Computed values

Mg31Ru32BiP32 (Cm) by DFT-PBEsol → formation energy per atom -0.64 eV/atom
GaO (Imm2) by DFT-r2SCAN → formation energy per atom -1.72 eV/atom
La3BCCl3 (P21/m) by DFT-r2SCAN → formation energy per atom -1.72 eV/atom
SnGeS4 (I-4) by r²SCAN+rVV10 → formation energy per atom -0.41 eV/atom
MnCr2O8 (P-3) by r²SCAN+rVV10 → formation energy per atom -1.76 eV/atom
CaAl2Se2S2 (Cccm) by r²SCAN+rVV10 → formation energy per atom -1.51 eV/atom
Sr2Pb (Pnma) by r²SCAN+rVV10 → formation energy per atom -0.72 eV/atom
SrGa2O4 (P2_1/c) by DFT-HSE06 → formation energy per atom -2.33 eV/atom
Sc4CoZn3 (P4/mmm) by DFT-r2SCAN → formation energy per atom -0.39 eV/atom
BaYCuS3 (Cmcm) by DFT-HSE06 → formation energy per atom -1.94 eV/atom
CaZn2Ge2 (I4/mmm) by DFT-r2SCAN → formation energy per atom -0.37 eV/atom
ScTiP (Pnma) by DFT-r2SCAN → formation energy per atom -1.22 eV/atom
Sr4As2S (I-42d) by DFT-HSE06 → formation energy per atom -1.55 eV/atom
BiSb3S6 (P21/m) by r²SCAN+rVV10 → formation energy per atom -0.33 eV/atom
Co12Al36Cl (Cm), no spin by DFT-r2SCAN → formation energy per atom -0.33 eV/atom
Zr4ZnSi (P4/mcc) by DFT-r2SCAN → formation energy per atom -0.50 eV/atom
Ag4Cu8RhP3S16 (Cm) by DFT-r2SCAN → formation energy per atom -0.31 eV/atom
Pt2GaSb (P-6m2) by DFT-r2SCAN → formation energy per atom -0.55 eV/atom
La2ThO4Te (P4/mmm) by DFT-r2SCAN → formation energy per atom -3.62 eV/atom
VNi15Sn4 (P4/mmm) by DFT-r2SCAN → formation energy per atom -0.15 eV/atom
TiNb4C4 (I4/m) by DFT-r2SCAN → formation energy per atom -0.73 eV/atom
Sr4ZnO5 (I4) by DFT-r2SCAN → formation energy per atom -2.60 eV/atom
CaIr2Ga2 (P4/nmm) by DFT-r2SCAN → formation energy per atom -0.66 eV/atom
Cr8Ti7SnF48 (I4/mmm) by r²SCAN+U → formation energy per atom -3.21 eV/atom